We ran PBEsol on cadmium-doped wurtzite ZnO (8.33% of cation sites) ((0001)-oriented film at -3% biaxial strain, single Zn44Cd4O48 special quasirandom structure) (remark: not checked against measurements) and found that its a lattice parameter is 3.162 Å and its lattice constant c is 5.413 Å.

When rock salt AlN with Mg on 12.5% of the cation sites and W on 4.17% of the cation sites (stress-free, one quasi-random Al40Mg6W2N48 cell) is calculated with PBEsol (remark: not checked against measurements), the a lattice parameter is 4.098 Å.

When rock salt-type GaN:Mg,Sn (4.17% Mg, 4.17% Sn, relative to all cations) (zero pressure, one Ga44Mg2Sn2N48 SQS) is calculated with r2SCAN (remark: not checked against measurements), the a lattice parameter is 4.241 Å.

We ran r²SCAN+rVV10 on Pca2₁ Hf0.5Zr0.5O2 with Ga on 6.25% and P on 6.25% of the cation sites (zero pressure, one Hf14Zr14Ga2P2O64 SQS) (remark: not checked against measurements) and found that its a lattice parameter is 5.266 Å, its lattice constant b is 5.016 Å and its lattice constant c is 5.079 Å.

When silicon-doped rocksalt Zn0.67Mg0.33O, dopant site fraction 4.17%, compensating cation-vacancy site fraction 4.17% (zero pressure, one Zn28Mg16Si2O48 SQS) is calculated with r2SCAN (remark: not checked against measurements), the a lattice parameter is 4.229 Å.

When (La, Na) co-doped Ruddlesden-Popper Sr4Ti3O10 (2 La and 2 Na on Sr sites per 2 formula units) (lowest arrangement found, stress-free, space group Pc, the ideal Ruddlesden-Popper cell's axes a ≤ b) is calculated with r²SCAN+rVV10 (remark: not checked against measurements; the Ruddlesden-Popper cell can't hold tilts that may lower it; its symmetry isn't settled), the unit cell parameter a is 3.856 Å, the lattice parameter b is 3.856 Å, the lattice parameter c is 28.210 Å, the volume per formula unit is 209.77 Å³, the ⟨B–X–B⟩ angle (B = octahedral cation, X = bridging anion) is 165.8 degrees and the largest departure of a unit-cell angle from 90° is 0.1 degrees.

When Ba/Hf co-doped SrTiO3 perovskite (6 Ba replacing Sr and 6 Hf replacing Ti per 8 f.u.) (monoclinic Cm, one special quasirandom structure, stress-free, pseudocubic axes a ≤ b ≤ c) is calculated with PBEsol (remark: not checked against measurements), the unit cell parameter a is 4.092 Å, the lattice parameter b is 4.092 Å, the lattice parameter c is 4.115 Å, the volume per formula unit is 68.89 Å³, the ⟨B–X–B⟩ angle (B = octahedral cation, X = bridging anion) is 169.7 degrees and the largest departure of a unit-cell angle from 90° is 0.1 degrees.

We ran r2SCAN on polar Pca2₁ Hf0.25Zr0.75O2 containing La on 6.25% of cation sites together with compensating O-site vacancies on 1.56% of O sites (zero pressure, one Zr23Hf7La2O63 SQS) (remark: not checked against measurements) and found that its a lattice parameter is 5.309 Å, its lattice constant b is 5.088 Å and its lattice constant c is 5.134 Å.

We ran r²SCAN+rVV10 on wurtzite ZnO:Y with 12.5% cation-site substitution and 6.25% of cation sites vacant for charge compensation (zero pressure, one Zn39Y6O48 SQS) (remark: not checked against measurements) and found that its a lattice parameter is 3.247 Å and its lattice constant c is 5.223 Å.

When sphalerite-structure AlN:(Be,Ti) with 16.7 at.% Be and 16.7 at.% Ti relative to all cations (zero pressure, one Al32Be8Ti8N48 SQS) is calculated with PBEsol (remark: not checked against measurements), the a lattice parameter is 4.351 Å.

We ran r2SCAN on Mg/Sn co-substituted GaN in the layered hexagonal phase, kept flat, with cation-site fractions of 8.33% and 8.33%, respectively (zero pressure, one Ga40Mg4Sn4N48 SQS) (remark: not checked against measurements) and found that its a lattice parameter is 3.354 Å and its lattice constant c is 4.723 Å.